Calculated properties

polar orthorhombic (Pca21) Hf0.25Zr0.75O2 with Si on 3.12% of the cation sites, stress-free, one quasi-random Zr24Hf7SiO64 cell, single domain, axis 1 the long one and 3 along the polarization as counted from fluorite
functional: DFT (LDA)
remark: not checked against measurements
second-order elastic constant C44: 83 GPa
second-order elastic constant C55: 83 GPa
second-order elastic constant C66: 121 GPa

ordered Hf0.5Zr0.5O2 (space group Pc), defect pair of interstitial H and Ta replacing Hf (H_i–Ta_Hf), net spin moment: 1 μB for charge +1, 0 μB for charge 0, metastable defect configuration for charge +1
functional: DFT-r2SCAN
remark: one charge is never the lowest (negative U); one vibration describes it poorly; such values missed their lab check
Huang–Rhys factor in charge state +1, starting from the geometry of charge state 0: 24
effective vibrational quantum ħΩ at charge +1 along the generalized coordinate Q between charge states +1 and 0: 85 meV
effective vibrational quantum ħΩ at charge 0 along the generalized coordinate Q between charge states +1 and 0: 58 meV

amorphous In-Ga-Zn-O (In:Ga:Zn = 2:3:1), In atom (bonded to 6 O; 3.47 Å from the defect) at an O vacancy (charge +2; the missing O was bonded to 2 In and 2 Ga; nearest metals Ga at 2.1 Å, In at 2.3 Å, Ga at 2.4 Å, In at 2.7 Å and Ga at 3.3 Å)
functional: DFT-r2SCAN
remark: such values missed their lab check, which had only other elements; a learned potential made the glass
indium-115 quadrupolar coupling C_Q: -235 MHz
η (EFG): 0.28

amorphous In-Zn oxide (In:Zn = 1:2), O atom (bonded to 1 In and 2 Zn; 3.70 Å from the defect) at an O vacancy holding one H (charge -1; as H on metal; the missing O was bonded to 2 In and 2 Zn; nearest metals Zn at 1.9 Å, In at 1.9 Å, Zn at 2.4 Å, In at 2.6 Å and Zn at 3.0 Å)
functional: LAK on r²SCAN geometries
remark: such values missed their lab check; a learned potential made the glass; it may ionize in a larger cell; metals trap two of the electrons, and in HSE06 such forms are almost never as stable as charge +1
¹⁷O quadrupolar coupling constant C_Q: -2.24 MHz

TiI adsorbed on Al-terminated Al3Ti(110) precovered with 10.7 C per nm², in-plane cell area 1.4 nm²
functional: optB88-vdW//rev-vdW-DF2
remark: the same calculation in rev-vdW-DF2 missed its lab check on clean surfaces; the surface itself rearranges; the layer has a lower arrangement that the search missed; may include a further rebuilding of the surface
formation energy with Ti(s), HI(g) and H2(g) as reference states: -3.95 eV

ZnS with 8.33% cation-site Ca doping in the layered-hexagonal (h-BN-type) phase, layers held planar, cell and ions relaxed to zero stress, single Zn44Ca4S48 SQS cell
functional: r²SCAN+rVV10
remark: not checked against measurements
total energy relative to the wurtzite structure: 288.7 meV per formula unit

reconstructed bare monoclinic HfO2(001) with O then replaced by 2 Cl at 5.7 per nm², recoil ejection of HfCl4 from the surface, outward-normal kick to the whole HfCl4 group incl. shared ligands, 1 Hf-O and 2 Cl-Hf bonds to the surface, Hf 1.98 Å below the highest atom, 1.06 nm² cell, 0 K, one trajectory, 3.703 eV recoil
functional: r²SCAN molecular dynamics
remark: may be off, as the trajectory didn't conserve energy well
rise in potential energy 497.03 fs into the simulation: 2.77 eV
rise in potential energy 590.02 fs into the simulation: 2.91 eV

Mo-site Nb next to a S-site Cl in an unsupported 2H-MoS2 monolayer
functional: rev-vdW-DF2
ground-state charge for electron chemical potential at midgap: 0.00 e

β-Si3N4(10-10), initially bare, with 2 N replaced by 3 O at 6.0 per nm², recoil ejection of SiO from the surface, outward kick normal to the surface on all of SiO including shared ligands, 3 Si-O and 1 O-Si bonds to the surface, Si 2.42 Å below the highest atom, A = 1.32 nm², T = 0 K
functional: DFT-r2SCAN
mean silicon-oxygen bond length to the surface before the kick: 1.63 Å
oxygen–silicon bond length to the surface before the kick: 1.62 Å
Si-O bond length within the group before the kick: 1.61 Å
total Bader charge of the group before recoil: 1.61 e
Bader charge on the kicked Si atom before the kick: 3.24 e
average QTAIM charge of the O atoms directly bonded to it before the impulse: -1.63 e

InGaZnO4 (IGZO) (space group P2/m), defect pair of a Ga monovacancy and Al replacing Ga (V_Ga–Al_Ga), cation-ordered cell, M = 1 μB at charge 0, M = 0 μB at charge -1
functional: DFT-r2SCAN
remark: the spin is unsure; one charge is never the lowest (negative U); this method missed its lab check
(0/−1) level relative to the valence band maximum: 0.81 eV
(0/−1) level's depth below the conduction band minimum: 0.98 eV

monolayer MoSe2 with an adsorbed Fe_5 cluster, most stable configuration found, no reaction with the surface
functional: DFT-PBEsol
remark: the same calculation in r2SCAN+rVV10 missed its lab check; the flat form isn't level
average adatom–adatom binding energy per atom of the cluster, isolated-adatom reference (positive = attractive): 0.95 eV
formation energy per atom relative to the bulk metal: 2.30 eV
binding energy per atom relative to free atoms (positive = bound): 3.36 eV

aqueous-phase scission of the indium–oxygen bond in In(OH)2(H2O)-OIn(OH)2(H2O) (a molecular model for In2O3) by the F⁻ ion, 3 additional explicit water molecules, 1 M etchant, pathway in which the metal first binds the incoming group
functional: ωB97M-V/SMD//B3LYP-D4
remark: this method missed its lab check; includes the metal's uptake of water; the metal may hold too few waters; forms with a further bridge, which can be much lower, were left out
electronic energy of the reactant complex relative to the isolated reactants: -124.3 kJ mol⁻¹
Eel(TS2, In–O cleavage) − Eel(separated reactants): -92.7 kJ mol⁻¹

Ni dissolved interstitially in a-Si:H with 10% H, defect charge 0, energetically preferred site of each cell, arithmetic mean over cells
functional: PBEsol on r²SCAN geometries
remark: not checked against measurements; a learned potential made the glass; the glass settled further in some cells
E_sol vs. bulk Ni: -0.70 eV
formation energy with μ_Ni set to the energy of an isolated Ni atom: -6.16 eV

gas-phase addition W((CH3)3CN)2(N(CH3)2)2 + H2 → WH((CH3)3CNH)((CH3)3CN)(N(CH3)2)2
functional: PW6B95-D3(BJ)//ωB97X-D3(BJ)
remark: not checked against measurements
activation enthalpy at 298 K relative to the separated reactants on the singlet surface: 147.7 kJ mol⁻¹

GaN(10-10) with one F on each top Ga and one H on each top N, recoil ejection of H from the surface, 0.99 nm² slab at 0 K, H launched along the outward normal from 0.65 Å below the top atom, 1 bond to substrate N
functional: r²SCAN molecular dynamics
remark: not checked against measurements
estimated outward kinetic energy of the ejected H atom after a recoil of 5.469 eV: 0.13 eV
estimated outward kinetic energy of the ejected H atom after a recoil of 7.503 eV: 2.25 eV

a-SiC:H with 42 at.% H (modeled as Si40C44H60), reaction Si-C + H2S → Si-SH + H-C of one molecule with one Si-C bond, at one 1.89 Å Si–C bond chosen for a low-energy product, with the attacked Si bonded to 4 C and the leaving C bonded to 1 H and 3 Si at 84°, 113° and 116° to the bond
functional: r²SCAN+rVV10
remark: not checked against measurements; the glass is a bond-switching model
energy of the pre-reaction complex relative to the gas-phase molecule and the bare glass: 0.16 eV

amorphous In-Ga-Zn-O (In:Ga:Zn = 10:1:1), O atom (neighbours In at 2.15 Å (which has 5 O), In at 2.15 Å (5 O), In at 2.16 Å (5 O), In at 2.26 Å (6 O)), non-defective cell, melt-quench realization 5, spectrum broadened by 1 eV, photon energies calibrated using the experimental ZnO peak
functional: LAK with a full core hole on r²SCAN geometries
remark: not checked against measurements; a learned potential made the glass
σ_peak (O K-edge absorption, 1st of 2 peaks): 1.14 Mb
cross section at the 2nd of 2 maxima in the O K-edge NEXAFS: 0.66 Mb

oxidation of the Si-H bond in the SiGe cluster model SiH(GeH3)2-H by aqueous peracetic acid, one-step oxidation pathway at c_etchant = 1 M, model with 3 additional explicit H₂O
functional: ωB97M-V/C-PCM//B3LYP-D4
remark: this method missed its lab check
Gibbs energy barrier ΔG‡ from separated reactants, new Si-O and H-O bonds, cleaved Si-H and O-O bonds and H transfer, 25 °C: 152.7 kJ mol⁻¹

loss of one H atom from adsorbed CH3CH2I to the Mo(110) surface, leaving CH2CH2I* and H*, at a CO precoverage of 10.7 per nm², in-plane cell area 1.12 nm²
functional: RPBE//rev-vdW-DF2
remark: the barrier may be too high, as the path starts above the reactants' lowest state; further bonds break past the saddle; the reactant is unbound in this method, so this means little; the top lies below the separated reactants or products
forward activation barrier from the adsorbed reactant: 1.79 eV

initially unpassivated, dimerized germanium (100) in the buckled p(2×2) structure, after adsorbing 1.6 sulfur atoms per nm², reaction H2S(g) → S(surface) + H2(g), surface area of 1.28 nm² per cell
functional: (RPA+rSE)@PBEsol//r²SCAN+rVV10
remark: r2SCAN+rVV10 missed its lab check on metals; a rebuilt layer, which a real surface needn't reach
average reaction energy from zero to this coverage: -0.96 eV

glassy As2Se3, reaction As-As + HCl → As-Cl + H-As of one molecule with one As-As bond, chosen typical bond 2.5 Å, attacked As 2×Se + 1×As, leaving As 2×Se + 1×As at 89°, 101° to the bond
functional: PBE0-D3(BJ) on r²SCAN+rVV10 geometries
remark: barely checked against measurements; a learned potential made the glass; probably about 0.2 eV too low, to judge by coupled cluster on molecules; the highest of 2 saddles
energy of the transition state with respect to the separated reactants (free molecule and glass): 1.06 eV
barrier height from the molecule's lowest-energy configuration adjacent to the bond: 1.03 eV

SiO2-capped Si0.75Ge0.25(110) pseudomorphically strained to silicon, O atom (bonded to 2 Si at 1.61 to 1.62 Å with an angle of 131°; 2.6 Å from the defect's centre; 5.3 Å into the amorphous SiO2 from the interface) at an O dangling bond (backed by one Si) with F in place of the O (charge 0; 5.8 Å into the amorphous SiO2 from the interface) in a stack
functional: HSE06 ΔSCF
remark: atoms' shifts narrowly missed their lab check; one small model of the interface
ΔBE (O 1s, same atom, with defect minus without): 0.27 eV

InP (indium(III) phosphide), defect pair of O replacing P and O replacing P (O_P–O_P), C2v-symmetric defect, net charge +2
functional: PBEsol at r²SCAN's lattice
remark: the structure may be metastable in r2SCAN
average distance between the other of the two defect O atoms and its 3 neighbouring In atoms in a supercell of 64 lattice sites sampled at a single k-point: 2.219 Å
mean separation of one of the defect's two oxygen atoms from 3 neighbouring indium atoms in a cell of 64 lattice sites sampled at one k-point: 2.203 Å

ZnS (zinc sulphide) (space group P6_3mc), wurtzite phase, under uniaxial tensile stress in the [2-1-10] direction
functional: DFT-PBEsol
true axial stress σt under 15% tensile strain: 9.88 GPa
true axial stress σt under 17.5% tensile strain: 10.6 GPa
true axial stress σt under 20% tensile strain: 11.1 GPa
true axial stress σt under 22.5% tensile strain: 11.4 GPa
true axial stress σt under 25% tensile strain: 11.5 GPa
true axial stress σt under 27.5% tensile strain: 11.4 GPa

TiC (titanium monocarbide) (space group Fm-3m), interstitial Ar (Ar_i), minimum-energy configuration, Ar_C plus kicked-out C, Ar coordination 6 Ti + 4 C, off-lattice host C
functional: DFT-r2SCAN
shortest argon-titanium distance: 2.35 Å
shortest argon-carbon distance: 2.46 Å
off-centre distance of argon from the closest ideal carbon site (vacated): 0.19 Å

S on the Cu site at the CSL interface between Al-terminated θ-CuAl2(001) and N-terminated TaN(0001) in the WC structure, one solute atom per 1.08 nm², with TaN strained 0.1% and -3.7% to fit a 3:15 surface-cell match at 15° rotation
functional: RPBE
remark: not checked against measurements; an idealized interface, with no sites tried inside the TaN; the solute relaxes over 1 Å off that site
segregation energy from its most stable form, off the lattice sites beside an empty Cu site, in bulk CuAl2 (negative if bound) (most stable site): -1.47 eV

gaseous CH2F, name: fluoromethyl radical
functional: G0W0@ωB97X-D3(BJ)//ωB97X-D3(BJ)
remark: not checked against measurements
binding energy of occupied level 1, counted from the highest, with levels of like energy grouped: 9.5 eV
binding energy of occupied level 2, counted from the highest, with levels of like energy grouped: 14.2 eV
binding energy of occupied level 3, counted from the highest, with levels of like energy grouped: 16.1 eV
binding energy of occupied level 4, counted from the highest, with levels of like energy grouped: 17.1 eV
binding energy of occupied level 5, counted from the highest, with levels of like energy grouped: 17.8 eV
binding energy of occupied level 6, counted from the highest, with levels of like energy grouped: 18.2 eV

an extra Co atom in borophosphosilicate glass with three B and two P to 14 Si, Fermi level at mid-gap
functional: PBEsol on r²SCAN geometries
remark: not checked against measurements; the glass is a bond-switching model
ground-state charge state: 1 e

amorphous indium gallium oxide with an atomic In:Ga ratio of 3:1, In atom (bonded to 6 O; 4.00 Å from the defect) at interstitial H (charge -1; as a hydroxyl; nearest metals In at 2.5 Å, In at 2.6 Å, In at 2.8 Å, In at 3.0 Å and In at 3.3 Å)
functional: DFT-r2SCAN
remark: such values missed their lab check, which had only other elements; a learned potential made the glass; it may ionize in a larger cell; metals trap two of the electrons, and in HSE06 such forms are almost never as stable as charge +1
indium-115 quadrupolar coupling C_Q: -126 MHz
η (EFG): 0.26

HF-mediated cleavage, with H3PO4, of the Si–O bond in the SiO_xN_y cluster Si(NH2)2(OH)–OSiH3 in aqueous solution, associative mechanism, 3 additional explicit waters, preformed etchant complex at 1 mol/L
functional: r²SCAN-D4/SMD//B3LYP-D4
remark: this method missed its lab check; no saddle was found, so a constrained structure stands in for it
Gibbs free energy of the first transition state (Si-F bond formation) relative to the separated reactants at 25 °C: -6.0 kJ mol⁻¹

amorphous In-Ga-Zn-O (In:Ga:Zn = 1:1:2), O atom (bonded to 1 In, 1 Ga and 2 Zn; 3.57 Å from the defect) at an O vacancy (charge +2; the missing O was bonded to 2 In and 2 Zn; nearest metals Zn at 2.3 Å, In at 2.3 Å, In at 2.4 Å, Zn at 2.9 Å and Zn at 3.2 Å)
functional: DFT-r2SCAN
remark: not checked against measurements; a learned potential made the glass; includes a lasting rearrangement of the glass; without the cell's charged background, about 0.2 eV higher per unit of positive charge; with the core hole its sign may differ
O 1s BE shift (initial state only) vs. mean O BE of the defect-free film: 0.03 eV
initial-state O 1s core-level binding energy shift relative to the same atom in the defect-free structure: -0.03 eV

diffusion of the interstitial N along the coincidence interface of NiAl(110) with two sheets of graphene, 9:20 surface unit cell match, twist angle 30°, graphene strain 0.8% and -1.2%
functional: r²SCAN+rVV10
remark: the same calculation in r2SCAN missed its lab check; an idealized interface
ΔEm ([001]): 1.48 eV
ΔEm ([1-10]): 1.47 eV
lowest-direction migration energy relative to bulk: 0.92 eV
migration barrier in the easiest direction minus the bulk's, plus the segregation energy: -0.91 eV